| Formula | Space group | Case | Functional | Remark | Result |
|---|---|---|---|---|---|
| ScTlGeI6 | P312 | - | DFT-r2SCAN | - | lowest q = 0 optical phonon frequency ν_opt (minus sign if imaginary) 19.75 cm⁻¹; orientationally averaged electronic relative permittivity εr,∞ 5.349; n_avg (long-wavelength limit, mean over directions) 2.313 |
| ordered Ga0.2In0.8N | I-4m2, no. 119 | fixed ScIn4N5 cell | PET-MAD-S 1.6 (machine-learned potential) | - | lowest q = 0 optical phonon frequency ν_opt (minus sign if imaginary) 82.72 cm⁻¹ |
| AlB2-type CrB2 | P6/mmm | - | HISS | - | lowest q = 0 optical phonon frequency ν_opt (minus sign if imaginary) 446.9 cm⁻¹ |
| ordered Mg0.5Cd0.25Zn0.25O | P-4m2, no. 115 | uniaxial ε_[001] = +1%, ε⊥ = 0 | DFT-r2SCAN | - | lowest q = 0 optical phonon frequency ν_opt (minus sign if imaginary) 79.10 cm⁻¹; orientationally averaged electronic relative permittivity εr,∞ 3.705; n_avg (long-wavelength limit, mean over directions) 1.925 |
| inverse spinel magnesium indium oxide | Imma, no. 74 | - | DFT-r2SCAN | - | lowest q = 0 optical phonon frequency ν_opt (minus sign if imaginary) 111.1 cm⁻¹; average κL at 300 K 18.95 W/m·K; average κL at 300 K (isotopically pure) 19.02 W/m·K |
| PtCo3Ca2 | R-3m, no. 166 | - | DFT-HSE06 | doubtful: the run may have ended in a false, metastable or unconverged electronic or spin state | lowest q = 0 optical phonon frequency ν_opt (minus sign if imaginary) 98.34 cm⁻¹ |
| ordered NaIn0.5Ga0.5Te2 | I-4, no. 82 | at a pressure of 8 GPa | DFT-PBEsol | - | lowest q = 0 optical phonon frequency ν_opt (minus sign if imaginary) 28.14 cm⁻¹ |
| In3Ga2As2Bi3 | R3m, no. 160 | - | DFT-PBEsol | - | lowest q = 0 optical phonon frequency ν_opt (minus sign if imaginary) 20.53 cm⁻¹ |
| AuNb | Pmma, no. 51 | fixed NbPt cell | DFT-r2SCAN | - | lowest q = 0 optical phonon frequency ν_opt (minus sign if imaginary) 83.97 cm⁻¹ |
| ZnCs2I3Cl | Immm, no. 71 | - | PET-MAD-S 1.6 (machine-learned potential) | - | lowest q = 0 optical phonon frequency ν_opt (minus sign if imaginary) -129.5 cm⁻¹ |
| 2H-CuYO2 | P63/mmc, no. 194 | - | DFT-r2SCAN | - | lowest q = 0 optical phonon frequency ν_opt (minus sign if imaginary) 38.44 cm⁻¹; orientationally averaged electronic relative permittivity εr,∞ 4.637; n_avg (long-wavelength limit, mean over directions) 2.153; ne − no -0.156 |
| RhRbTe2 | R-3m, no. 166 | - | SevenNet-0 (machine-learned potential) | - | lowest q = 0 optical phonon frequency ν_opt (minus sign if imaginary) 48.48 cm⁻¹ |
| Zn2Ga3ScO8 | R-3m | - | DFT-PBEsol | - | lowest q = 0 optical phonon frequency ν_opt (minus sign if imaginary) 115.0 cm⁻¹; orientationally averaged electronic relative permittivity εr,∞ 4.370; n_avg (long-wavelength limit, mean over directions) 2.090; ne − no 0.039 |
| RuSrTeO6 | P312, no. 149 | at a pressure of 20 GPa | DFT-HSE06 | - | lowest q = 0 optical phonon frequency ν_opt (minus sign if imaginary) 97.24 cm⁻¹ |
| Ti2PtNiAl2 | P-6m2 | - | DFT-PBEsol | - | lowest q = 0 optical phonon frequency ν_opt (minus sign if imaginary) 54.21 cm⁻¹ |
| α-gallium nitride | - | strained +4.5% in shear between [1-100] and [11-20] | PET-MAD-S 1.6 (machine-learned potential) | - | lowest q = 0 optical phonon frequency ν_opt (minus sign if imaginary) 139.3 cm⁻¹ |
| stannite Cu2HgSnSe4 | I-42m | +3% shear strain between [001] and [110] | DFT-PBEsol | - | lowest q = 0 optical phonon frequency ν_opt (minus sign if imaginary) 35.96 cm⁻¹ |
| Cd2PbSeTe2 | Cm, no. 8 | - | DFT (LDA) | doubtful: it relaxed to a cell whose proportions differ from the given one's by over 8% | lowest q = 0 optical phonon frequency ν_opt (minus sign if imaginary) 24.51 cm⁻¹ |
| Sc2SbBi | P63/mmc, no. 194 | at a pressure of 1.5 GPa | SevenNet-0 (machine-learned potential) | - | lowest q = 0 optical phonon frequency ν_opt (minus sign if imaginary) 49.52 cm⁻¹ |
| downeyite (selenium dioxide) | - | strained +2.25% in shear between [110] and [001] | HSE06+D3(BJ) | - | lowest q = 0 optical phonon frequency ν_opt (minus sign if imaginary) 46.02 cm⁻¹ |
| chalcopyrite cadmium tin arsenide | - | (100)-plane biaxial strain: -1% | DFT-PBEsol | - | lowest q = 0 optical phonon frequency ν_opt (minus sign if imaginary) 38.05 cm⁻¹ |
| GaCoBa2 | R3m, no. 160 | uniaxially strained by +0.5% along [11-20] | DFT-PBEsol | - | lowest q = 0 optical phonon frequency ν_opt (minus sign if imaginary) 35.40 cm⁻¹ |
| TlRbCs2Cl4 | I4/mmm, no. 139 | uniaxially strained by +1% along [001] | DFT-HSE06 | - | lowest q = 0 optical phonon frequency ν_opt (minus sign if imaginary) -49.37 cm⁻¹ |
| NiO2 | P63mc | -1.5% biaxial strain in the (0001) plane | rVV10 | doubtful: it relaxed to a cell whose proportions differ from the given one's by over 8% | lowest q = 0 optical phonon frequency ν_opt (minus sign if imaginary) 35.03 cm⁻¹ |
| ZrCaP2O8 | C2/m, no. 12 | - | r²SCAN+D3(BJ) | - | lowest q = 0 optical phonon frequency ν_opt (minus sign if imaginary) 16.41 cm⁻¹; orientationally averaged electronic relative permittivity εr,∞ 2.989; n_avg (long-wavelength limit, mean over directions) 1.729 |
| K2CsI3 | P-3m1, no. 164 | - | PET-OMat-S (machine-learned potential) | - | lowest q = 0 optical phonon frequency ν_opt (minus sign if imaginary) 32.99 cm⁻¹ |
| Zn2La2AsSbO2 | P4mm, no. 99 | (001)-plane biaxial strain: +2.4% | DFT-PBEsol | - | lowest q = 0 optical phonon frequency ν_opt (minus sign if imaginary) 48.48 cm⁻¹ |
| Bi2Ca2Sr2S | I4/mmm, no. 139 | - | DFT-HSE06 | - | lowest q = 0 optical phonon frequency ν_opt (minus sign if imaginary) 49.58 cm⁻¹ |
| MgGeO3 | P21/m | +3.6% biaxial strain in the (001) plane, other dimensions held | SevenNet-0+D3(BJ) (machine-learned potential) | - | lowest q = 0 optical phonon frequency ν_opt (minus sign if imaginary) 80.12 cm⁻¹ |
| Nb2TiBaO8 | C2/m, no. 12 | - | DFT-PBEsol | - | lowest q = 0 optical phonon frequency ν_opt (minus sign if imaginary) 27.26 cm⁻¹; orientationally averaged electronic relative permittivity εr,∞ 4.122; n_avg (long-wavelength limit, mean over directions) 2.030 |
| Sn3S2Se4 | P-3m1, no. 164 | - | r²SCAN+rVV10 | - | lowest q = 0 optical phonon frequency ν_opt (minus sign if imaginary) 18.44 cm⁻¹ |
| PbSnTl2Br6 | R3, no. 146 | - | DFT-PBEsol | - | lowest q = 0 optical phonon frequency ν_opt (minus sign if imaginary) 28.31 cm⁻¹; orientationally averaged electronic relative permittivity εr,∞ 5.440; n_avg (long-wavelength limit, mean over directions) 2.333 |